Simulation summary

- amorphous Si$_{40}$O$_{70}$ (SiOₓ, x = 1.75), reaction Si-Si + HCl → Si-Cl + H-Si of one molecule with one Si-Si bond, local geometry of one site picked for a low-lying saddle point: 2.35 Å bond from the attacked Si (bound to 3 O, 1 Si) to the leaving Si (bound to 3 O, 1 Si, angles to the bond 105°, 112° and 116°): r2SCAN on r2SCAN+rVV10 geometries (remark: barely checked against measurements; the glass is a bond-switching model; other bonds change too; probably about 0.2 eV too low, to judge by coupled cluster on molecules) energy of the transition state with respect to the separated reactants (free molecule and glass) 1.19 eV, E$_a$ (from the molecule's lowest state next to the bond) 1.42 eV
- organosilicate glass (SiCOH) with CH2 as a quarter of its bridges (modelled as Si32C16O48H32), reaction Si-C + HBr → Si-Br + H-C of one molecule with one Si-C bond, at one 1.85 Å bond picked as typical, with the attacked Si bonded to 2 O and 2 C, and the leaving C to 2 H and 2 Si at angles of 109°, 109° and 110° to the bond: r2SCAN on r2SCAN+rVV10 geometries (remark: barely checked against measurements; the glass is a bond-switching model; probably about 0.2 eV too low, to judge by coupled cluster on molecules) energy of the transition state with respect to the separated reactants (free molecule and glass) 1.76 eV, E$_a$ (from the molecule's lowest state next to the bond) 1.22 eV
- amorphous GeSe, reaction Ge-Se + CH3OH → Ge-OCH3 + H-Se of one molecule with one Ge-Se bond, mean over 3 typical bonds: r2SCAN+rVV10 (remark: barely checked against measurements; a learned potential made the glass; probably about 0.2 eV too low, to judge by coupled cluster on molecules; many such bonds gave no path; at some sites a higher saddle may lie on the way; at some sites it includes a lasting rearrangement of the glass) energy of the transition state with respect to the separated reactants (free molecule and glass) 2.30 eV
- (101)-oriented α-cristobalite SiO$_2$ with 4.9 single surface silanol groups per square nanometer, etch step (*CH2)SiF3 + HF(g) + NH3(g) → *CH3 + NH3(g) + SiF4(g) (HF breaking the last Si-C back bond, with NH3 as the proton's relay), 1.63 nm² surface cell: HSE06-D3(BJ)//r2SCAN+rVV10 with a ωB97M-V cluster correction (remark: r2SCAN+rVV10 missed its lab check on barriers; a barrierless path may exist; a higher saddle may lie on the way; the saddle covers only a later part of the step) saddle-point energy relative to the separated-reactant asymptote 0.08 eV
- BSG (Si$_{30}$B$_8$O$_{72}$, B:Si = 4:15), reaction B-O + HCl → B-Cl + H-O of one molecule with one B-O bond, at one 1.37 Å bond of the attacked BO3 unit, selected for low transition-state energy, the leaving O bridging 1 B and 1 Si at an angle of 130°: r2SCAN on r2SCAN+rVV10 geometries (remark: barely checked against measurements; the glass is a bond-switching model; probably about 0.2 eV too low, to judge by coupled cluster on molecules; the attacked bond doesn't fully break) energy of the transition state with respect to the separated reactants (free molecule and glass) 0.67 eV, E$_a$ (from the molecule's lowest state next to the bond) 0.91 eV
- Si$_{30}$C$_{10}$O$_{55}$H$_{30}$ supercell representing OSG (SiCOH) with 1 terminal methyl per 3 Si, reaction Si-O + H2S → Si-SH + H-O of one molecule with one Si-O bond, one site chosen for a low-lying TS, d(Si–O) = 1.63 Å, ∠Si–O–Si = 126°, 4 O on the attacked Si, 2 Si on the leaving O: PBE0-D3(BJ) on r2SCAN+rVV10 geometries (remark: barely checked against measurements; the glass is a bond-switching model; probably about 0.2 eV too low, to judge by coupled cluster on molecules) energy of the transition state with respect to the separated reactants (free molecule and glass) 1.19 eV, E$_a$ (from the molecule's lowest state next to the bond) 1.67 eV
- amorphous phase of Hf$_2$Si$_2$O$_5$N$_2$, reaction Si-O + H2 → Si-H + H-O of one molecule with one Si-O bond, search over bonds of this kind, lowest result: r2SCAN+rVV10 (remark: barely checked against measurements; a learned potential made the glass; probably about 0.2 eV too low, to judge by coupled cluster on molecules; the search is unsure in glasses with a metal; the attacked bond doesn't fully break; a higher saddle may lie on the way) energy of the transition state with respect to the separated reactants (free molecule and glass) 1.26 eV
- amorphous ZrSiO4, reaction Si-O + H2 → Si-H + H-O of one molecule with one Si-O bond, at one 1.64 Å bond picked as typical, with the attacked Si bonded to 4 O, and the leaving O to 2 Si at an angle of 120° to the bond: r2SCAN on r2SCAN+rVV10 geometries (remark: barely checked against measurements; a learned potential made the glass; other bonds change too; probably about 0.2 eV too low, to judge by coupled cluster on molecules; the search is unsure in glasses with a metal; the highest of 2 saddles) energy of the transition state with respect to the separated reactants (free molecule and glass) 2.55 eV, E$_a$ (from the molecule's lowest state next to the bond) 2.36 eV
- Si$_{40}$C$_{44}$H$_{60}$ model of a-SiC:H at 42 at% H, reaction Si-CH3 + CH3OH → Si-OCH3 + CH4 of one molecule with one Si-CH3 bond, at a representative 1.89 Å Si–C bond, with the attacked Si coordinated by 4 C, and the leaving C by 3 H and 1 Si at 111°, 111° and 112° to that bond: r2SCAN+rVV10 (remark: barely checked against measurements; the glass is a bond-switching model; probably about 0.2 eV too low, to judge by coupled cluster on molecules) energy of the transition state with respect to the separated reactants (free molecule and glass) 2.63 eV, E$_a$ (from the molecule's lowest state next to the bond) 2.17 eV
- unpassivated Ti(0001) surface, reaction ZnEt2 → ZnEt* + Et* (dissociative adsorption), 1.19 nm² surface cell: rev-vdW-DF2//r2SCAN+rVV10 (remark: r2SCAN+rVV10 missed its lab check on barriers; its electronic state is in doubt; r2SCAN+rVV10's magnetism here may be an artefact) ΔE$_{TS}$ with reactants at infinite separation as reference -1.65 eV, reverse barrier 1.36 eV
- amorphous phase of InGaZnO$_4$, reaction Zn-O + H2 → Zn-H + H-O of one molecule with one Zn-O bond, one reaction site selected for a low transition state, bond length 2.05 Å, 4 O on the attacked Zn, 2 Ga and 2 Zn on the leaving O, angles to that bond at O of 99°, 113° and 126°: r2SCAN+rVV10 (remark: barely checked against measurements; a learned potential made the glass; other bonds change too; probably about 0.2 eV too low, to judge by coupled cluster on molecules; the search is unsure in glasses with a metal; reducing the cations instead may be far more favourable) energy of the transition state with respect to the separated reactants (free molecule and glass) 0.80 eV, E$_a$ (from the molecule's lowest state next to the bond) 0.91 eV
- borophosphosilicate glass (BPSG) with 3 B and 2 P atoms per 14 Si atoms (Si$_{28}$B$_6$P$_4$O$_{75}$ cell), reaction Si-O + HCl → Si-Cl + H-O of one molecule with one Si-O bond, one representative site, d(Si–O) = 1.6 Å, ∠Si–O–Si = 138°, attacked Si bound to 4 O, leaving O to 2 Si: PBE0-D3(BJ) on r2SCAN+rVV10 geometries (remark: barely checked against measurements; the glass is a bond-switching model; probably about 0.2 eV too low, to judge by coupled cluster on molecules; the attacked bond doesn't fully break) energy of the transition state with respect to the separated reactants (free molecule and glass) 1.61 eV, E$_a$ (from the molecule's lowest state next to the bond) 2.00 eV
- amorphous La2Si2O7, reaction La-O + H2S → La-SH + H-O of one molecule with one La-O bond, lowest found in a search over such bonds: r2SCAN on r2SCAN+rVV10 geometries (remark: barely checked against measurements; a learned potential made the glass; probably about 0.2 eV too low, to judge by coupled cluster on molecules; the search is unsure in glasses with a metal; the molecule may have easier ways to react; the attacked bond doesn't fully break) energy of the transition state with respect to the separated reactants (free molecule and glass) -0.06 eV
- β-phase Si$_3$N$_4$(0001) with surface group densities of 6.0 nm⁻² (NH$_2$) and 6.0 nm⁻² (NH), reaction N-H* + Mn(EtCp)2 → N-Mn(EtCp)* + EtCpH (first ligand exchange), 1.50 nm² surface cell: r2SCAN+rVV10 (remark: this method missed its lab check on barriers; a higher saddle may lie on the way; a spin crossing wasn't calculated; the gas's spin state is unsure) ΔE$_{TS}$ with reactants at infinite separation as reference 0.32 eV
- hydroxylated bixbyite In2O3(111), with 3.4 bridging OH per nm², reaction O-InMe2* + OH → O-InMe(OH)* + Me (ligand's substitution by a radical; following O-H* + InMe3 → O-InMe2* + CH4; the grafted In is bonded to one O and one OH of the surface), 1.78 nm² cell: rev-vdW-DF2//r2SCAN+rVV10 (remark: not checked against measurements; a barrierless path may exist; a lower path may exist) ΔE$_{TS}$ with reactants at infinite separation as reference -1.42 eV, reverse activation barrier measured from the adsorbed final state 0.13 eV
- hydrogenated silicon-rich silicon nitride (SRN, a-SiN:H, H atomic fraction 13%) represented by Si$_{52}$N$_{56}$H$_{16}$, reaction Si-Si + NH3 → Si-NH2 + H-Si of one molecule with one Si-Si bond, scission of a representative 2.34 Å Si–Si bond, attacked end attached to 3 N and 1 Si, leaving end to 2 N and 2 Si at 98°, 118° and 121° relative to the scissile bond: r2SCAN on r2SCAN+rVV10 geometries (remark: barely checked against measurements; the glass is a bond-switching model; other bonds change too; probably about 0.2 eV too low, to judge by coupled cluster on molecules; leaves out any barrier to the bond's final parting) energy of the transition state with respect to the separated reactants (free molecule and glass) 2.66 eV
- amorphous phase of TiSi$_2$O$_6$, reaction Si-O + H2O → Si-OH + H-O of one molecule with one Si-O bond, one representative site, d(Si–O) = 1.61 Å, ∠Si–O–Si = 155°, attacked Si bound to 4 O, leaving O to 2 Si: rev-vdW-DF2 on r2SCAN+rVV10 geometries (remark: barely checked against measurements; a learned potential made the glass; other bonds change too; probably about 0.2 eV too low, to judge by coupled cluster on molecules; the search is unsure in glasses with a metal) energy of the transition state with respect to the separated reactants (free molecule and glass) 1.15 eV
- amorphous Si4O5N2, reaction Si-N + HBr → Si-Br + H-N of one molecule with one Si-N bond, at one 1.73 Å bond picked as typical, with the attacked Si bonded to 2 O and 2 N, and the leaving N to 3 Si at angles of 123° and 125° to the bond: rev-vdW-DF2 on r2SCAN+rVV10 geometries (remark: barely checked against measurements; a learned potential made the glass; probably about 0.2 eV too low, to judge by coupled cluster on molecules; the attacked bond doesn't fully break) energy of the transition state with respect to the separated reactants (free molecule and glass) 1.48 eV, E$_a$ (from the molecule's lowest state next to the bond) 0.55 eV
- amorphous CaMgSi2O6, reaction Ca-O + NH3 → Ca-NH2 + H-O of one molecule with one Ca-O bond, at one 2.31 Å bond picked for a low transition state and for a low product, with the attacked Ca bonded to 6 O, and the leaving O to 1 Si and 2 Ca at angles of 108° and 132° to the bond: PBE0-D3(BJ) on r2SCAN+rVV10 geometries (remark: barely checked against measurements; a learned potential made the glass; other bonds change too; probably about 0.2 eV too low, to judge by coupled cluster on molecules; the search is unsure in glasses with a metal; the attacked bond doesn't fully break) energy of the transition state with respect to the separated reactants (free molecule and glass) 0.57 eV
- amorphous phase of Na$_2$Si$_2$O$_5$, reaction Na-O + H2 → Na-H + H-O of one molecule with one Na-O bond, average of 2 typical bonds: rev-vdW-DF2 on r2SCAN+rVV10 geometries (remark: barely checked against measurements; a learned potential made the glass; probably about 0.2 eV too low, to judge by coupled cluster on molecules; the search is unsure in glasses with a metal; many such bonds gave no path; at some sites the attacked bond doesn't fully break; at some sites it includes a lasting rearrangement of the glass) energy of the transition state with respect to the separated reactants (free molecule and glass) 1.83 eV
- clean GaN(10$\bar{1}$0) surface with one substitutional silicon atom at the nearest like top-layer site not directly bonded to the reacting site, reaction NH3(g) → NH2* + H* (dissociative adsorption; NH2 goes to the Ga atom and H to the N atom) at two bonded surface atoms (bare Ga and bare N), 1.32 nm² surface cell: RPBE//r2SCAN+rVV10 (remark: r2SCAN+rVV10 missed its lab check on barriers) ΔE$_{TS}$ with reactants at infinite separation as reference -0.28 eV, reverse barrier 1.22 eV
- fluorosilicate glass (SiOF) with 7% F (modelled as Si36F8O68), reaction Si-O + H2S → Si-SH + H-O of one molecule with one Si-O bond, at one 1.62 Å bond picked as typical, with the attacked Si bonded to 4 O, and the leaving O to 2 Si at an angle of 142° to the bond: PBE0-D3(BJ) on r2SCAN+rVV10 geometries (remark: barely checked against measurements; the glass is a bond-switching model; probably about 0.2 eV too low, to judge by coupled cluster on molecules) energy of the transition state with respect to the separated reactants (free molecule and glass) 2.21 eV, E$_a$ (from the molecule's lowest state next to the bond) 2.68 eV
- H-terminated Si(111), reaction Cl(g) + H* → HCl(g) (abstraction by a radical) at a surface Si atom, 1.15 nm² supercell: RPBE//r2SCAN+rVV10 (remark: r2SCAN+rVV10 missed its lab check on barriers; a lower path may exist; a state is metallic, and so sensitive to the k-mesh; other bonds change too) saddle-point energy relative to the reactant asymptote -0.60 eV, E(TS) − E(adsorbed products) 0.56 eV
- amorphous GeSe2, reaction Se-Se + H2 → Se-H + H-Se of one molecule with one Se-Se bond, lowest found in a search over such bonds: rev-vdW-DF2 on r2SCAN+rVV10 geometries (remark: barely checked against measurements; a learned potential made the glass; probably about 0.2 eV too low, to judge by coupled cluster on molecules; a higher saddle may lie on the way) energy of the transition state with respect to the separated reactants (free molecule and glass) 0.85 eV